{"formula": "the reaction SiF3* → SiF2* + F* on Ru(0001)", "xc": "r2SCAN+rVV10//rev-vdW-DF2", "remark": "the same calculation in rev-vdW-DF2 missed its lab check", "activation barrier from the adsorbed reactant [eV]": 1.16}
{"formula": "BH2F* → BHF* + H* on Rh(111)", "xc": "RPBE//rev-vdW-DF2", "remark": "the path may rise further; only an estimate, as no saddle converged; further bonds break past the saddle; the top lies below the separated reactants or products", "activation barrier from the adsorbed reactant [eV]": -0.02, "energy of the transition state relative to the gas-phase reactant [eV]": 0.01}
{"formula": "reaction cyclo[C(CH3)(O)CHCHCHCHCH]* → PhMe* + O* on Mo(110)", "xc": "optB88-vdW//rev-vdW-DF2", "remark": "the same calculation in rev-vdW-DF2 missed its lab check", "activation barrier from the adsorbed reactant [eV]": 0.11}
{"formula": "splitting of CH3OH* into CH3* + OH* on the mixed aluminum/cobalt-terminated CoAl(110) surface", "xc": "RPBE//rev-vdW-DF2", "remark": "the program warned about an electronic state", "activation barrier from the adsorbed reactant [eV]": 1.27, "energy of the transition state relative to the gas-phase reactant [eV]": 1.15}
{"formula": "SiF2N(CH3)2(ads) → N(CH3)2(ads) + SiF2(ads) on CoSi2(111) with Si termination", "xc": "r2SCAN+rVV10//rev-vdW-DF2", "remark": "the same calculation in rev-vdW-DF2 missed its lab check", "activation barrier from the adsorbed reactant [eV]": 0.98}
{"formula": "SiF4* → SiF3* + F* on the Mo/Si-terminated (110) surface of tetragonal MoSi2", "xc": "rev-vdW-DF2", "remark": "this method missed its lab check; DFT didn't follow the whole path", "activation barrier from the adsorbed reactant [eV]": 0.46, "energy of the transition state relative to the gas-phase reactant [eV]": 0.18}
{"formula": "CH3C(CH2)NC* → CH3C(CH)NC* + H* on Ni(111)", "xc": "optB88-vdW//rev-vdW-DF2", "remark": "the same calculation in rev-vdW-DF2 missed its lab check", "activation barrier from the adsorbed reactant [eV]": 0.58}
{"formula": "splitting of CH2CCH* into CH2C* + CH* on the mixed aluminum/rhodium-terminated RhAl(110) surface", "xc": "optB88-vdW//rev-vdW-DF2", "remark": "the same calculation in rev-vdW-DF2 missed its lab check", "activation barrier from the adsorbed reactant [eV]": 1.75}
{"formula": "Ir(CH2CCH2)(CO)3* dissociation into Ir(CO)3* and CH2CCH2* on Ir(211)", "xc": "r2SCAN+rVV10//rev-vdW-DF2", "remark": "the same calculation in rev-vdW-DF2 missed its lab check", "activation barrier from the adsorbed reactant [eV]": 0.39}
{"formula": "decomposition of P2* to 2 P* on Si-terminated Mo3Si(110)", "xc": "rev-vdW-DF2", "remark": "this method missed its lab check; a bond is so stretched that an adsorbate may be little more than its pieces", "activation barrier from the adsorbed reactant [eV]": 0.27}
{"formula": "AlClF* -> AlF* + Cl* on γ-TiAl(110) with Al termination", "xc": "optB88-vdW//rev-vdW-DF2", "remark": "the same calculation in rev-vdW-DF2 missed its lab check", "activation barrier from the adsorbed reactant [eV]": 0.47}
{"formula": "decomposition of adsorbed cyclic CH(SiCl)CHCHCHCH to adsorbed cyclopentadienyl and adsorbed SiCl on the silicon-terminated (011) surface of PtSi (axes ordered b < a < c)", "xc": "r2SCAN+rVV10//rev-vdW-DF2", "remark": "the same calculation in rev-vdW-DF2 missed its lab check", "activation barrier from the adsorbed reactant [eV]": 0.87}
{"formula": "reaction Co(CH3C(O)CHC(CH2)O)(acac)2* → Co(acac)2* + CH3C(O)CHC(CH2)O* on Co/Si-terminated CoSi(100)", "case": "acac: acetylacetonate", "xc": "RPBE//rev-vdW-DF2", "remark": "the barrier may be too low, as DFT didn't follow the whole path; the barrier may be far too high, as the path may not begin at the reactant's lowest pose", "activation barrier from the adsorbed reactant [eV]": 0.32}
{"formula": "surface decomposition of Ti(CH3)2* to Ti(CH2)(CH3)* + H* on the Si termination of TiSi2(111) in the C54 phase", "xc": "RPBE//rev-vdW-DF2", "activation barrier from the adsorbed reactant [eV]": 1.29}
{"formula": "RuH2(PF3)2(ads) → RuH2(PF3)(ads) + PF3(ads) on RuAl(100) with Al termination", "xc": "r2SCAN+rVV10//rev-vdW-DF2", "remark": "the same calculation in rev-vdW-DF2 missed its lab check", "activation barrier from the adsorbed reactant [eV]": 2.10}
{"formula": "reaction TaCp2* → Ta(Cp)* + (Cp)* on Si-terminated TaSi2(10-12)", "xc": "optB88-vdW//rev-vdW-DF2", "remark": "the same calculation in rev-vdW-DF2 missed its lab check; the surface itself rearranges; the barrier may be far too high, as the path may not begin at the reactant's lowest pose", "activation barrier from the adsorbed reactant [eV]": 0.41}